Calculated properties

According to r²SCAN, CuAl$_3$P$_2$Se$_2$ (P$\bar{4}$m2, No. 115) (biaxially strained by +2% in the (001) plane) has a lowest optical-branch frequency at the BZ center (negative for an imaginary mode) of 65.59 cm-1.

According to PBEsol+SOC, CoNi$_2$Zn$_3$ (P4/mmm, No. 123) has a density of states within about 0.2 eV of the Fermi energy of 0.515 states/eV per atom.

According to GGA-PBEsol, NbZn2Al3 (P4/mmm) has a ΔE$_f$ of -0.1 eV atom⁻¹.

According to WC, CaPdAuZn (R3m) (on the lattice of CaPdCuZn) has a density of states within about 0.2 eV of the Fermi energy of 0.353 states/eV per atom and an average v$_F$ of 7.669 10⁵ m/s.

At the HSE level, ordered Hf$_{0.5}$Zr$_{0.5}$As$_{0.5}$P$_{0.5}$ (R3m, No. 160) (remark: doubtful: it includes the strain energy of another functional's geometry) shows a ΔE$_f$ of -1.4 eV atom⁻¹.

At the PBEsol+DMFT level, ordered RuGa$_{0.5}$Al$_{0.5}$ (Fm$\bar{3}$m, No. 225) shows a largest lasting magnetic moment of any d shell in the paramagnetic regime of 0.150 Bohr magnetons, a largest instantaneous d-electron local moment of 1.437 Bohr magnetons and a quasiparticle mass enhancement 1/Z of 1.220.

According to SOGGA, Mg$_2$CuAlSe$_4$ (I$\bar{4}$2m, No. 121) ((100) biaxial strain, ε$_∥$ = +3%, ε$_⊥$ = 0) has a calculated VBM–CBM gap of 1.1 eV.

According to HSE, MgZr$_2$Al (P4/mmm, No. 123) has a bulk modulus K of 88 GPa.

According to PET-OMat-S (machine-learned potential), Cu$_2$AgZn (P4/mmm, No. 123) has a Voigt–Reuss–Hill shear modulus of 26.80 GPa, an aggregate Young's modulus Y (VRH) of 74.44 GPa, a stiffness matrix element C11 of 143.1 GPa, a stiffness matrix element C12 of 86.65 GPa, a stiffness matrix element C13 of 108.4 GPa and a stiffness matrix element C33 of 113.1 GPa.

At the DFT-LDA level, LuTi$_2$Al$_2$Ga$_2$ (Imm2, No. 44) shows a density of states within about 0.4 eV of the Fermi energy of 0.867 states/eV per atom.

According to PET-OMat-S (machine-learned potential), HfSnO$_4$ (Cmmm, No. 65) has an atomic volume of 13 Å3/atom.

According to OFR2, BaAu$_3$Si (R3m, No. 160) has a ΔE$_f$ of -0.6 eV atom⁻¹.